DFT results

We ran r2SCAN+rVV10 on the band of the Si-H stretch of SiH bonded to three Si (5 modes per cell) at the reacting site before the step Si-H* + Hf(NEtMe)4 → Si-Hf(NEtMe)3* + HNEtMe on Si(111), with one H on each top Si atom (1.2 nm² cell) and found that its mean length of the bonds involved in the stretch is 1.495 Å and its Cartesian IFC between the bonded atoms in the bond direction is 15.9 eV/Å².

When the band of the Si-C stretch of CH2 bonded to C and Si (mixed with the skeletal bend at Si bonded to C, two Cl and N; 2 modes per cell) at the reacting site after the step N-H* + Si(nPr)Cl3 → N-Si(nPr)Cl2* + HCl on β-Si3N4(0001) with 6.0 NH2 and 6.0 NH per nm² (1.5 nm² cell) is calculated with GGA-PBEsol (remark: the product may have lower forms), the mean length of the bonds involved in the stretch is 1.860 Å.

We ran GGA-PBEsol on the band of the C-H stretch of CH2 bonded to C and N (mixed with the antisymmetric C-H stretch of CH3 bonded to C; the higher in wavenumber of 2 such; one mode per cell) at the reacting site after the step N-H* + Hf(NEtMe)4 → N-Hf(NEtMe)3* + HNEtMe on α-cristobalite SiO2(101) surface with 4.9 NH2/nm² (slab model with a cell area of 1.6 nm²) (remark: one of several forms of this termination; the product may have lower forms) and found that its mean length of the bonds involved in the stretch is 1.105 Å.